With DFT (r2SCAN), we obtain for the potassium nickel selenide KNi2Se3 in R-3m a density of 4.74 g/cm³, an energy above competing phases of 4 meV/atom and a cohesive energy of 3.59 eV/atom.